Simulation summary

rocksalt NiO, Cu substitutional on Ni (CuNi), 25% Cu doping by HSE06 (remark: not the ground state) => net μ_spin per cell 6.163 μ_B, maximum atom-resolved spin moment 1.752 μ_B
monoclinic HfTiO₄ (space group C2/m, No. 12), Bi substitutional on Ti (BiTi), 16.7% Bi doping by r2SCAN => net μ_spin per cell 1 μ_B, maximum atom-resolved spin moment 0.193 μ_B